First-principles data

* W$_{3}$CrAg$_{2}$Sc$_{2}$O$_{16}$ (P$\bar{4}$m2, no. 115): MS0 (remark: doubtful: it includes the strain energy of another functional's geometry) energy of mixing from ScAgCr2O8 and ScAgW2O8 in the I-4m2 structure -19.46 meV/atom